Relaxed structures from a DFT study of Cr on Ga's site at the perfect basal screw dislocation in GaN (P63mc)

They can include metastable forms and reference structures, such as a clean host or a free molecule. Learned potentials proposed many of the starting structures, and made any amorphous part.

The defect in the dipole's cell (CrGa287N288, charge -1, net moment 4 μB), relaxed in r2SCAN:
576
Lattice="16.6421 -15.5336 1.5917 16.5744 15.5336 -1.592 0 0 12.7345" pbc="T T T"
N 23.261 7.447 -0.684
Ga 10.365 8.079 -0.621
N 12.206 7.447 -0.471
Ga 21.433 8.088 -0.513
N 21.433 10.047 -0.494
Ga 12.206 10.672 -0.487
N 21.425 4.873 -0.394
Ga 12.22 5.498 -0.412
N 17.734 7.46 -0.403
Ga 15.896 8.092 -0.395
N 15.896 10.043 -0.401
Ga 17.736 10.68 -0.397
N 15.902 4.866 -0.306
Ga 17.741 5.509 -0.316
N 17.731 12.632 -0.325
Ga 15.891 13.267 -0.303
N 12.204 2.261 -0.177
Ga 21.361 2.919 -0.191
N 17.719 2.276 -0.121
Ga 15.892 2.916 -0.136
N 15.928 -0.317 0.145
Ga 17.76 0.329 0.126
N 21.414 -0.352 0.238
Ga 12.242 0.315 0.186
N 3.86 2.272 0.204
N 25.947 2.263 0.241
Ga 29.734 2.915 0.163
N 17.771 -2.904 0.332
Ga 15.933 -2.267 0.304
Ga 23.222 0.32 0.341
N 12.248 -2.917 0.391
Ga 21.453 -2.286 0.438
N 10.43 -0.326 0.38
Ga 10.413 -2.272 0.531
Ga 7.61 2.899 0.562
N 7.614 4.848 0.613
Ga 26.042 5.481 0.594
N 10.408 -5.497 0.65
Ga 23.307 -4.859 0.669
N 23.29 -2.914 0.658
N 27.012 -5.506 0.946
Ga 6.701 -4.856 0.935
Ga 24.198 8.078 0.877
N 6.69 -2.896 0.963
N 24.215 4.848 0.984
Ga 9.444 5.486 0.968
N 9.431 7.437 0.956
Ga 27.011 -2.262 1.06
Ga 24.157 2.9 1.07
N 20.495 7.463 1.096
Ga 13.133 8.087 1.128
N 13.135 10.036 1.111
Ga 20.504 10.677 1.113
N 28.848 -2.915 1.2
Ga 4.854 -2.275 1.172
N 27.023 -0.315 1.208
N 9.393 2.245 1.248
N 13.146 4.858 1.204
Ga 20.503 5.512 1.194
N 14.972 7.454 1.197
Ga 18.66 8.095 1.181
N 18.661 10.047 1.187
Ga 14.972 10.677 1.192
Ga 6.645 0.345 1.315
N 18.658 4.874 1.284
Ga 14.982 5.503 1.272
N 14.97 12.627 1.274
Ga 18.657 13.267 1.274
N 4.838 -0.322 1.387
N 32.533 -0.316 1.445
Ga 28.834 0.321 1.396
N 20.428 2.268 1.441
Ga 13.135 2.911 1.405
Ga 1.145 0.328 1.474
N 14.967 2.271 1.472
Ga 18.626 2.923 1.461
N 14.998 -13.262 1.708
Ga 18.679 -12.613 1.744
Ga 15.002 0.322 1.72
N 28.792 2.267 1.738
N 13.176 -0.323 1.793
N 18.67 -0.321 1.751
Ga 20.496 0.334 1.774
Ga 4.795 2.923 1.836
N 18.7 -10.663 1.905
Ga 15.015 -10.03 1.907
N 15.011 -2.908 1.912
Ga 18.69 -2.267 1.921
Ga 26.955 2.913 1.874
N 13.184 -10.672 1.966
Ga 20.535 -10.024 1.997
N 15.012 -8.079 1.987
Ga 18.696 -7.44 2.008
N 18.697 -5.492 2.004
Ga 15.012 -4.858 1.993
N 20.523 -2.912 2.033
Ga 13.172 -2.272 1.956
Ga 9.446 0.315 1.962
N 6.59 2.238 2.024
N 20.535 -8.076 2.098
Ga 13.17 -7.447 2.051
N 13.175 -5.497 2.072
Ga 20.538 -4.859 2.082
N 24.28 -0.323 2.067
N 26.994 4.853 2.15
N 9.464 -8.093 2.219
N 9.464 -2.907 2.165
Ga 6.664 5.486 2.194
Ga 24.236 -7.453 2.308
N 24.243 -5.502 2.282
Ga 9.472 -4.86 2.253
Ga 24.242 -2.26 2.254
N 7.635 -5.494 2.507
Ga 26.079 -4.858 2.523
Ga 7.64 -2.261 2.544
N 23.266 7.444 2.497
N 26.07 -2.91 2.613
N 10.389 4.847 2.601
Ga 23.27 5.486 2.584
Ga 10.364 8.082 2.562
N 12.205 7.449 2.713
Ga 21.431 8.089 2.67
N 21.434 10.045 2.689
Ga 12.207 10.671 2.697
N 3.92 -2.902 2.764
Ga 29.772 -2.268 2.816
N 7.687 -0.315 2.756
Ga 26.041 0.324 2.813
N 23.184 2.239 2.817
Ga 10.379 2.904 2.838
N 21.426 4.875 2.787
Ga 12.22 5.499 2.772
N 17.734 7.461 2.781
Ga 15.896 8.093 2.789
N 15.897 10.043 2.782
Ga 17.737 10.68 2.787
N 15.901 4.866 2.878
Ga 17.74 5.51 2.87
N 17.732 12.632 2.858
Ga 15.893 13.267 2.88
N 2.077 -0.316 3.039
N 29.778 -0.319 2.972
Ga 3.901 0.336 3.027
N 12.204 2.262 3.007
Ga 21.392 2.921 2.971
Ga 31.602 0.324 3.053
N 17.71 2.275 3.076
Ga 15.886 2.917 3.054
N 17.756 -13.259 3.312
Ga 15.923 -12.617 3.313
N 15.923 -0.318 3.333
Ga 17.753 0.329 3.317
Ga 29.732 2.915 3.342
N 21.437 -0.324 3.415
Ga 12.242 0.316 3.37
N 3.861 2.272 3.387
N 15.941 -10.668 3.485
Ga 17.775 -10.025 3.503
N 17.767 -2.904 3.521
Ga 15.93 -2.267 3.49
Ga 23.247 0.35 3.508
N 25.997 2.256 3.48
N 21.465 -10.66 3.59
Ga 12.248 -10.034 3.578
N 12.242 -8.082 3.648
N 17.774 -8.076 3.593
Ga 15.933 -7.441 3.579
N 15.936 -5.492 3.587
Ga 17.774 -4.853 3.588
N 12.248 -2.917 3.575
Ga 21.46 -2.271 3.62
N 10.43 -0.325 3.563
Ga 21.467 -7.444 3.706
N 21.47 -5.494 3.69
Ga 12.245 -4.866 3.668
Ga 10.414 -2.271 3.715
Ga 7.61 2.9 3.746
Ga 10.397 -7.455 3.797
N 10.406 -5.499 3.831
N 23.296 -2.899 3.835
N 7.614 4.849 3.796
Ga 26.05 5.49 3.79
N 23.303 -8.096 3.878
Ga 23.309 -4.85 3.851
N 27.011 -5.502 4.128
Ga 6.701 -4.852 4.119
N 6.69 -2.894 4.146
N 9.431 7.439 4.139
Ga 24.202 8.083 4.064
Ga 27.015 -2.264 4.244
N 24.224 4.858 4.167
Ga 9.444 5.488 4.152
Ga 24.216 2.906 4.258
N 20.498 7.463 4.278
Ga 13.133 8.087 4.311
N 13.136 10.035 4.294
Ga 20.504 10.678 4.297
N 28.851 -2.916 4.382
Ga 4.853 -2.273 4.356
N 27.033 -0.322 4.389
N 9.392 2.246 4.431
N 13.146 4.859 4.388
Ga 20.504 5.512 4.381
N 14.972 7.454 4.381
Ga 18.661 8.095 4.365
N 18.662 10.047 4.37
Ga 14.973 10.677 4.375
Ga 6.645 0.346 4.499
N 18.663 4.874 4.467
Ga 14.982 5.504 4.456
N 14.973 12.626 4.457
Ga 18.656 13.267 4.458
N 4.837 -0.321 4.57
N 32.536 -0.316 4.626
Ga 28.844 0.321 4.58
N 20.465 2.277 4.609
Ga 13.134 2.912 4.591
Ga 18.647 2.922 4.64
Ga 1.147 0.328 4.656
N 14.965 2.272 4.661
N 14.997 -13.261 4.886
Ga 18.681 -12.612 4.925
N 18.684 -0.314 4.933
Ga 15.001 0.323 4.907
N 28.82 2.266 4.926
N 13.175 -0.323 4.978
Ga 20.513 0.342 4.961
Ga 4.795 2.923 5.019
N 13.182 -10.671 5.146
N 18.701 -10.662 5.088
Ga 15.014 -10.03 5.089
N 15.01 -2.907 5.098
Ga 13.172 -2.272 5.141
Ga 18.695 -2.263 5.104
Ga 9.446 0.316 5.146
Ga 26.991 2.914 5.077
Ga 20.536 -10.022 5.18
N 15.011 -8.078 5.17
Ga 13.169 -7.446 5.233
Ga 18.697 -7.437 5.192
N 18.7 -5.488 5.188
Ga 15.011 -4.857 5.177
N 20.531 -2.901 5.215
N 24.288 -0.309 5.235
N 6.589 2.239 5.207
N 20.536 -8.074 5.282
N 13.174 -5.496 5.254
Ga 20.541 -4.851 5.266
N 9.464 -2.906 5.348
N 27.005 4.858 5.335
N 9.466 -8.087 5.405
Ga 9.473 -4.859 5.436
Ga 24.246 -2.249 5.435
Ga 6.664 5.487 5.377
Ga 24.236 -7.45 5.491
N 24.242 -5.497 5.463
N 7.635 -5.492 5.689
Ga 26.079 -4.856 5.706
Ga 7.64 -2.26 5.728
N 23.268 7.45 5.677
Ga 10.364 8.083 5.745
N 26.071 -2.909 5.795
N 10.388 4.848 5.784
Ga 23.278 5.491 5.777
N 3.92 -2.901 5.947
N 7.687 -0.314 5.94
N 12.205 7.449 5.896
Ga 21.433 8.091 5.854
N 21.434 10.047 5.872
Ga 12.208 10.67 5.88
Ga 29.776 -2.27 6
Ga 26.056 0.334 5.991
N 23.212 2.253 5.977
Ga 10.377 2.905 6.022
N 21.432 4.881 5.971
Ga 12.219 5.499 5.955
N 17.735 7.46 5.964
Ga 15.897 8.092 5.972
N 15.897 10.043 5.966
Ga 17.737 10.681 5.971
N 17.732 12.632 6.042
N 15.905 4.866 6.061
Ga 17.743 5.509 6.054
Ga 15.892 13.267 6.065
N 2.076 -0.316 6.224
N 29.788 -0.322 6.153
Ga 3.9 0.337 6.211
Ga 31.61 0.324 6.236
N 12.202 2.262 6.192
Ga 15.896 2.916 6.236
Ga 21.417 2.928 6.155
N 17.726 2.278 6.255
N 17.76 -13.259 6.493
Ga 15.928 -12.616 6.492
N 15.931 -0.315 6.516
Ga 17.764 0.332 6.502
Ga 29.76 2.918 6.523
N 21.454 -0.312 6.598
Ga 12.241 0.316 6.554
N 3.86 2.273 6.57
N 15.942 -10.667 6.666
Ga 17.776 -10.024 6.685
N 17.772 -2.9 6.705
Ga 15.934 -2.265 6.674
N 10.429 -0.325 6.747
Ga 23.267 0.366 6.695
N 26.015 2.258 6.652
N 21.465 -10.66 6.773
Ga 12.255 -10.029 6.765
N 12.245 -8.077 6.832
N 17.775 -8.074 6.775
Ga 15.934 -7.44 6.762
N 15.938 -5.49 6.77
Ga 17.777 -4.849 6.771
N 12.247 -2.916 6.758
Ga 21.468 -2.26 6.805
Ga 21.467 -7.44 6.889
N 21.472 -5.489 6.873
Ga 12.246 -4.865 6.852
Ga 10.413 -2.271 6.899
Ga 7.609 2.9 6.929
Ga 10.4 -7.449 6.984
N 10.407 -5.495 7.014
Ga 23.311 -4.844 7.034
N 23.301 -2.893 7.016
N 7.613 4.849 6.979
Ga 26.056 5.496 6.978
N 23.303 -8.094 7.06
N 27.011 -5.501 7.31
Ga 6.701 -4.851 7.304
N 6.689 -2.893 7.33
N 24.234 4.871 7.345
Ga 9.444 5.487 7.335
N 9.431 7.438 7.322
Ga 24.202 8.084 7.251
Ga 27.018 -2.266 7.426
Ga 4.853 -2.273 7.54
Ga 24.231 2.918 7.462
N 20.497 7.467 7.46
Ga 13.133 8.087 7.495
Ga 18.662 8.095 7.548
N 13.135 10.035 7.478
Ga 20.504 10.678 7.481
N 28.854 -2.919 7.565
N 27.047 -0.329 7.561
N 9.392 2.246 7.615
N 13.147 4.859 7.571
Ga 14.983 5.503 7.639
Ga 20.509 5.515 7.568
N 14.973 7.454 7.564
N 18.661 10.048 7.554
Ga 14.972 10.677 7.559
N 14.971 12.626 7.641
Ga 18.656 13.267 7.642
Ga 6.644 0.346 7.683
N 18.666 4.876 7.65
N 4.837 -0.321 7.754
N 32.535 -0.317 7.813
Ga 1.147 0.328 7.842
Ga 28.854 0.321 7.759
N 14.967 2.272 7.84
N 20.484 2.286 7.792
Ga 13.136 2.912 7.773
Ga 18.662 2.925 7.823
N 15.016 -13.262 8.068
Ga 18.679 -12.613 8.109
N 18.699 -0.31 8.116
Ga 15.003 0.323 8.089
Ga 20.533 0.354 8.15
N 28.852 2.265 8.095
N 13.177 -0.322 8.16
Ga 4.794 2.923 8.203
Ga 27.025 2.916 8.233
N 13.19 -10.668 8.328
N 18.7 -10.662 8.271
Ga 15.02 -10.027 8.273
N 15.011 -2.906 8.28
Ga 13.173 -2.272 8.324
Ga 18.702 -2.259 8.288
Ga 9.445 0.315 8.33
Ga 20.536 -10.023 8.363
N 15.015 -8.076 8.353
Ga 13.172 -7.444 8.418
Ga 18.698 -7.436 8.375
N 13.176 -5.494 8.438
N 18.703 -5.486 8.37
Ga 15.013 -4.856 8.36
Ga 20.544 -4.847 8.449
N 20.538 -2.896 8.398
N 24.299 -0.308 8.416
N 6.589 2.239 8.391
N 20.536 -8.075 8.464
N 9.464 -2.905 8.531
N 27.014 4.863 8.516
N 9.469 -8.08 8.587
N 24.243 -5.499 8.644
Ga 9.473 -4.858 8.621
Ga 24.249 -2.241 8.622
Ga 6.664 5.486 8.561
Ga 24.236 -7.45 8.674
N 7.636 -5.489 8.872
Ga 26.079 -4.855 8.889
Ga 7.64 -2.261 8.912
N 23.266 7.454 8.855
Ga 10.365 8.08 8.928
N 26.073 -2.909 8.978
N 10.389 4.848 8.967
Ga 23.295 5.477 8.98
Ga 21.436 8.088 9.037
N 3.92 -2.901 9.131
N 7.686 -0.315 9.124
N 23.238 2.289 9.123
Ga 12.22 5.498 9.139
N 12.206 7.448 9.08
N 17.735 7.461 9.147
N 15.896 10.043 9.15
N 21.433 10.047 9.056
Ga 12.206 10.671 9.064
Ga 29.773 -2.27 9.184
Ga 26.077 0.342 9.155
Ga 10.378 2.904 9.204
N 15.904 4.867 9.244
N 21.43 4.894 9.155
Ga 17.744 5.509 9.235
Ga 15.897 8.092 9.156
Ga 17.736 10.68 9.154
N 17.731 12.632 9.226
Ga 15.891 13.267 9.249
N 29.781 -0.322 9.343
Ga 21.453 2.945 9.342
N 2.075 -0.316 9.409
Ga 3.9 0.336 9.395
Ga 31.604 0.323 9.423
N 12.203 2.261 9.374
N 17.723 2.277 9.43
Ga 15.896 2.917 9.415
N 17.761 -13.26 9.679
Ga 15.929 -12.618 9.681
N 15.932 -0.316 9.697
Ga 12.241 0.316 9.737
Ga 17.764 0.332 9.679
Ga 29.749 2.913 9.712
N 21.479 -0.304 9.783
N 26.077 2.238 9.756
N 3.86 2.272 9.755
N 15.943 -10.668 9.852
Ga 12.258 -10.027 9.949
Ga 17.776 -10.025 9.869
Ga 15.935 -7.44 9.946
N 12.248 -2.916 9.942
N 17.772 -2.901 9.884
Ga 15.935 -2.265 9.856
N 10.43 -0.326 9.931
Ga 23.301 0.41 9.883
N 21.464 -10.661 9.956
N 12.25 -8.075 10.015
N 17.775 -8.075 9.958
N 15.938 -5.49 9.953
Ga 12.246 -4.864 10.036
Ga 17.777 -4.85 9.953
Ga 21.479 -2.253 9.989
Ga 21.467 -7.444 10.071
N 21.472 -5.495 10.054
Ga 10.414 -2.272 10.083
Ga 7.61 2.899 10.113
N 23.303 -8.096 10.243
Ga 10.403 -7.45 10.169
N 10.409 -5.493 10.197
Ga 23.311 -4.85 10.215
N 23.305 -2.903 10.199
N 7.613 4.848 10.163
Ga 26.027 5.482 10.157
Ga 24.203 8.067 10.432
N 27.011 -5.505 10.493
Ga 6.702 -4.856 10.489
N 6.69 -2.896 10.514
N 24.236 4.883 10.53
Ga 9.444 5.486 10.519
N 9.431 7.438 10.506
Ga 27.011 -2.266 10.613
N 20.496 7.466 10.645
N 28.85 -2.918 10.75
Ga 4.854 -2.275 10.724
Ga 20.506 5.512 10.749
N 14.972 7.454 10.747
Ga 13.133 8.087 10.679
Ga 18.662 8.095 10.732
N 13.134 10.035 10.662
N 18.66 10.048 10.738
Ga 14.971 10.677 10.743
Ga 20.503 10.677 10.664
N 27.028 -0.329 10.76
N 9.392 2.245 10.798
Cr 24.299 2.679 10.76
N 13.146 4.858 10.754
N 18.661 4.875 10.834
Ga 14.982 5.503 10.822
N 14.97 12.626 10.825
Ga 18.656 13.267 10.825
N 4.837 -0.322 10.938
Ga 6.645 0.345 10.866
Ga 28.835 0.317 10.948
N 32.533 -0.317 10.998
Ga 1.145 0.328 11.026
N 14.967 2.271 11.021
N 20.467 2.277 10.959
Ga 13.136 2.911 10.955
Ga 18.652 2.923 10.997
N 15.01 -13.263 11.258
Ga 18.679 -12.614 11.295
N 13.177 -0.322 11.343
N 18.69 -0.315 11.295
Ga 15.003 0.323 11.27
Ga 20.525 0.342 11.32
N 28.818 2.263 11.292
Ga 4.794 2.922 11.387
Ga 26.986 2.914 11.393
N 13.189 -10.672 11.515
N 18.7 -10.663 11.456
Ga 15.018 -10.03 11.458
Ga 20.535 -10.024 11.547
N 15.014 -8.078 11.537
Ga 15.012 -4.857 11.544
N 15.011 -2.907 11.462
Ga 13.173 -2.272 11.507
Ga 18.7 -2.263 11.468
Ga 9.446 0.315 11.514
N 20.535 -8.077 11.647
Ga 13.172 -7.445 11.602
Ga 18.697 -7.439 11.558
N 13.176 -5.495 11.622
N 18.699 -5.491 11.553
Ga 20.541 -4.857 11.627
N 20.533 -2.91 11.57
N 6.589 2.238 11.575
N 9.464 -2.908 11.716
N 24.289 -0.358 11.655
N 27.01 4.851 11.701
Ga 6.664 5.485 11.745
N 9.477 -8.078 11.77
N 24.242 -5.501 11.83
Ga 9.472 -4.864 11.805
Ga 24.246 -2.276 11.816
Ga 24.236 -7.453 11.857
N 7.636 -5.497 12.058
Ga 26.081 -4.864 12.075
Ga 7.64 -2.262 12.095
Ga 23.285 5.465 12.101
N 26.076 -2.923 12.167
N 10.389 4.847 12.151
N 3.919 -2.901 12.315
N 7.687 -0.316 12.307
Ga 29.771 -2.269 12.367
Ga 26.027 0.315 12.354
Ga 10.379 2.904 12.388
N 29.776 -0.321 12.527
N 23.083 2.169 12.453
N 2.076 -0.316 12.592
Ga 3.9 0.336 12.578
Ga 31.6 0.323 12.606
N 17.758 -13.26 12.865
Ga 15.925 -12.618 12.867
N 15.942 -10.669 13.038
N 21.464 -10.661 13.141
Ga 12.253 -10.032 13.13
Ga 17.775 -10.026 13.054
N 17.774 -8.077 13.143
Ga 15.934 -7.442 13.13
N 15.937 -5.492 13.137
Ga 17.776 -4.853 13.136
N 12.247 -8.08 13.2
N 21.466 -5.497 13.239
Ga 12.245 -4.866 13.22
Ga 10.4 -7.453 13.348
Ga 21.465 -7.446 13.255
N 23.302 -8.096 13.428
